Compound, Symmetry, System, Method, Remark, Electron effective mass [m_e]
Ag₂ZrCl₆, "R3̄, No. 148", -, rev-vdW-DF2, doubtful, 1.48
BaP₂O₄H₄, "Ccce, No. 68", -, MS-B86bl, -, 0.74
KAgC₂N₂, "R3̄m, No. 166", "-3% uniaxial strain along [1-100], other dimensions held", PBEsol, doubtful, 0.78
LiHTe, "Pmc2₁, No. 26", -, PBEsol, doubtful, 0.49
HgGa₄As₄S, "R3m, No. 160", +1.2% biaxial strain in the (10-10) plane, r²SCAN, -, 0.04
Cs3SO4Cl, P-43m, -, r2SCAN+rVV10, -, 0.49
CaGa₂Se₂Te₂, "Cccm, No. 66", +3.6% biaxial strain in the (001) plane, HSE06, -, 0.36
Pb₃CdS₂Se₂, "R3m, No. 160", -1.5% biaxial strain in the (11-20) plane, PBEsol, doubtful, 0.14
MgWN2, P63/mmc, +1% biaxial strain in the (0001) plane, LDA, -, 0.45
C6H12Se2, P-1, at 2 GPa, LDA, -, 2.28
ZnSn₃O₄, "P4mm, No. 99", -, LDA, -, 0.54
C₄H₈N₁₀O₈, "P1̄, No. 2", -, rVV10, doubtful, 4.46
C6Cl2N4S2, P21/c, at 6 GPa, r2SCAN+SOC, -, 1.27
2H β-CuCNS, -, +3.38% shear strain between [0001] and [11-20], HSE06, -, 0.79
Hg2SiSe4, I-42m, -, SG4, -, 0.11
1T-Sc₂CCl₂, "P3̄m1, No. 164", -, r2SCAN+D3(BJ), -, 0.57
AgAs2BiSe6, -, "sheet, on the lattice of AgP2BiSe6", AM05, -, 0.12
CsKNa₂Te₂, "I4̄m2, No. 119", -, PBEsol, -, 0.22
C11H24Cl6Ga2Te2, P-1, -, r2SCAN+D3(BJ), doubtful: the cell isn't fully relaxed, 2.24
B-tantalum pentoxide, -, "-4.5% uniaxial strain along [100], other dimensions held", r²SCAN, -, 1.25
Cs₂Rb₂AgAuP₂, "C2, No. 5", -, PBEsol+D3(BJ), -, 0.46
Mg3ZnPb2S4Se2, P1, -0.75% biaxial strain in the (001) plane, PBEsol, -, 0.58
MgCu₂F₁₂, "P4̄m2, No. 115", -, r2SCAN+D3(BJ), doubtful, 0.75
In₂Zn₂O₅, "P3̄m1, No. 164", on the lattice of Sc2Zn2O5, TASK, -, 0.27
Sc₂O₂Se, "Immm, No. 71", -, r²SCAN, -, 1.55
Tl₂ZnS₂, "Ibam, No. 72", -, r²SCAN, -, 0.34
C₁₃H₁₀N₄S₅, "C2, No. 5", -, rVV10, -, 1.41
Zr₄Pt₄SnGeSi₂, "Pm, No. 6", "+2.4% uniaxial strain along [001], other dimensions held", PBEsol, doubtful, 1.08
Bi2Sb2STe5, R3m, "+2% uniaxial strain along [11-20], other dimensions held", r2SCAN+D3(BJ), -, 0.22
Mg2ZnCdO4, P-1, -, rev-vdW-DF2, -, 0.24
Mg2GaAl3O8, R3m, +2.4% biaxial strain in the (10-10) plane, HSE06, -, 0.35
CsRb₃Pd₂H₈, "P4̄, No. 81", at 4 GPa, HLE17, -, 1.20